Simulation summary

crystal & symmetry & functional & lattice parameter a [Å] & length of lattice vector b [Å] & cell parameter along the c axis [Å] & cell angle beta (conventional cell) [deg] \\
\hline
Ge₅Si₃ & Cm, #8 & r²SCAN & 14.65 & 3.928 & 6.798 & 117.6 \\